When Ga diffusion along the Σ9 (221)[1-10] STGB in fcc Al is calculated with r2SCAN (remark: this method missed its lab check), the segregation energy from the Al lattice interior, most stable bulk site as reference (negative = stable segregation) is -0.21 eV.